lead cadmium iodide (PbCdI₄) (C2/m) by HSE06+D3 → effective mass of electrons 0.40 m₀